First-principles data

Within r²SCAN, Pt2ZnGa2Ge [Pnma] is found to have a magnetic moment of 0.0 μB per atom.